{"compound": "monoclinic In2AlF6", "space_group": "#12", "method": "r²SCAN", "lattice parameter a [angstrom]": 7.871, "b [angstrom]": 7.199, "c lattice constant [angstrom]": 4.763, "volumetric mass density [g/cc]": 4.950, "mean nearest-neighbour distance [angstrom]": 1.871, "∠(a, c) of the conventional cell [deg]": 112.9}
{"compound": "tetragonal SrRuNiSi2", "space_group": "#119", "system": "Cu_Ni defect, 1 in 5", "method": "r²SCAN", "lattice parameter a [angstrom]": 4.014, "c lattice constant [angstrom]": 10.88, "mean distance between the dopant and its 4 nearest neighbours [angstrom]": 2.413, "relative change in volume per atom [%]": 0.263}
{"compound": "Rb2SiF6", "space_group": "Fm-3m", "system": "(110) surface, 5.9 Å film", "method": "HSE06@PBE", "IP [eV]": 9.79}
{"compound": "Ga6AlP2As5", "space_group": "Cm", "system": "Se substituting for P (next to 1 Al and 3 Ga), 1 in 6", "method": "r²SCAN", "energy of substitution [eV]": 0.87}
{"compound": "4Hb-tantalum disulfide", "system": "Br_S defect (site 1 of 2), 1 in 24", "method": "rVV10", "density of states within about 0.4 eV of the Fermi energy [states/eV per atom]": 0.569}
{"compound": "monoclinic Y5Mo2S12", "space_group": "#12", "method": "PET-OMat-S (machine-learned potential)", "formation energy from the elements [eV atom⁻¹]": -1.52}
{"compound": "monoclinic Zr2Sn2S7Se", "space_group": "#6", "system": "free-standing 2D crystal, 1 layer", "method": "r²SCAN+rVV10", "IP [eV]": 6.84}
{"compound": "tetragonal Zr3NbPd2", "space_group": "#123", "method": "GGA-PBEsol", "single-crystal elastic constant C33 [GPa]": 165.1, "single-crystal elastic constant C44 [GPa]": 43.28, "Poisson's ratio (Voigt–Reuss–Hill average)": 0.402, "longitudinal sound speed in the polycrystalline material [km s⁻¹]": 4.592, "aggregate shear-wave velocity V_S [km s⁻¹]": 1.863, "Debye temperature derived from elastic moduli [K]": 237.4}
{"compound": "rhombohedral AuSb", "space_group": "#166", "system": "Bi_Sb defect, 1 in 14", "method": "GAM", "remark": "doubtful: it includes the strain energy of another functional's geometry", "energy of substitution [eV]": -0.06}
{"compound": "orthorhombic CrSeI", "space_group": "#59", "system": "free-standing 2D crystal, 1 layer", "method": "rVV10", "largest on-site spin moment [μB]": 2.943}
{"compound": "hexagonal CaPtP(11-20) slab", "space_group": "#187", "system": "22.1 Å film", "method": "optB86b-vdW", "work function Φ [eV]": 4.12}
{"compound": "orthorhombic Pb5SnSe6", "space_group": "#38", "system": "free-standing 2D crystal, 1 layer", "method": "HSE", "computed bandgap energy [eV]": 1.71}
{"compound": "hexagonal Ti2Al(10-10) slab", "space_group": "#189", "system": "17.3 Å film", "method": "SG4", "work function Φ [eV]": 3.37}
{"compound": "tetragonal MgIn8(001) slab", "space_group": "#139", "system": "7.3 Å film", "method": "BEEF-vdW", "computed bandgap energy [eV]": 0.00}
{"compound": "monoclinic AcLaS4(010) slab", "space_group": "#8", "system": "10.3 Å film", "method": "HISS+SOC", "computed bandgap energy [eV]": 3.40}
{"compound": "tetragonal Ta2Ni3(110) slab", "space_group": "#129", "system": "4.4 Å film", "method": "HSE", "density of states within about 0.2 eV of the Fermi energy [states/eV per atom]": 0.444}
{"compound": "Pd6CuGa", "space_group": "P4/mmm", "system": "neutral Pd vacancy (site 1 of 2), 32-atom cell, from the pure elements", "method": "GGA-PBEsol", "formation energy E_f [eV]": 1.25}
{"compound": "GaAl5As2Sb4", "space_group": "P3m1", "system": "neutral Ga vacancy, 48-atom cell", "method": "HLE16", "remark": "doubtful: the moment doesn't fit the electron count, so bands are partly filled on this k-mesh", "total magnetic moment per cell [μB]": 1.224, "largest on-site spin moment [μB]": 0.303}
{"compound": "trigonal BaYZn2Ge2(11-20) slab", "space_group": "#164", "system": "8.5 Å film", "method": "GGA-PBEsol", "surface energy per unit area [J m-2]": 0.98}
{"compound": "Ni2CuAl", "space_group": "I-4m2", "system": "Au substituting for Ni (site 1 of 2), 1 in 16", "method": "AM05", "remark": "doubtful: it includes the strain energy of another functional's geometry", "energy of substitution [eV]": 0.43}
{"compound": "CaMg4Sn3", "space_group": "P4/mmm", "system": "neutral Ca-on-Sn antisite (8-fold site), 32-atom cell", "method": "BEEF-vdW", "density of states within about 0.4 eV of the Fermi energy [states/eV per atom]": 0.365}
{"compound": "hexagonal ScPtNiGa", "space_group": "#186", "method": "GGA-PBEsol", "density of states within about 0.2 eV of the Fermi energy [states/eV per atom]": 0.653}
{"compound": "orthorhombic La2Ir2Ni(100) slab", "space_group": "#71", "system": "6.4 Å film", "method": "r²SCAN", "surface energy per unit area [J m-2]": 1.33}
{"compound": "Sc2Cr2CSi2", "space_group": "C2/m", "method": "HSE12s", "computed bandgap energy [eV]": 0.00}
{"compound": "monoclinic Ba2HfTe4", "space_group": "#11", "system": "vanadium dopant on a Hf site, 1 in 4", "method": "vdW-DF-cx", "computed largest energy gap near the Fermi level [eV]": 0.483, "computed HOMO-LUMO gap [eV]": 0.000}
{"compound": "α-cristobalite germanium dioxide", "experiment": "a = 4.99, c = 7.06 Å (α-cristobalite type)", "method": "r²SCAN", "lattice parameter a [angstrom]": 4.991, "c lattice constant [angstrom]": 7.136}
{"compound": "La3IrNi2Zn3", "system": "(10-10)-oriented slab, about 12 Å thick (on the ordered crystal's own axes), with Ce for the outermost La", "method": "r²SCAN", "remark": "doubtful", "work function Φ [eV]": 2.85}
{"compound": "tetragonal ScPd7Ga2", "space_group": "#139", "system": "Li_Pd defect (4-fold site), 14.3% Li", "method": "HSE", "density of states within about 0.4 eV of the Fermi energy [states/eV per atom]": 0.266}
{"compound": "hexagonal Na3Sr3AsSb2", "space_group": "#189", "method": "WC", "remark": "doubtful: it includes the strain energy of another functional's geometry", "formation energy from the elements [eV atom⁻¹]": -0.93}
{"compound": "monoclinic Ti8ZnSb2", "space_group": "#12", "method": "r²SCAN+rVV10", "formation energy from the elements [eV atom⁻¹]": -0.29}
{"compound": "YNiSiN", "system": "(100)-oriented slab, about 7 Å thick (on the ordered crystal's own axes), with Cu for the outermost Ni", "method": "DFT-LDA", "remark": "doubtful", "net spin moment [Bohr magnetons per atom]": 0.00}
{"compound": "trigonal Co2Si3(0001) slab", "space_group": "#164", "system": "4.6 Å film", "method": "DFT-LDA", "remark": "doubtful: a missing or small moment may come from starting with too little spin, or none", "density of states within about 0.2 eV of the Fermi energy [states/eV per atom]": 0.695}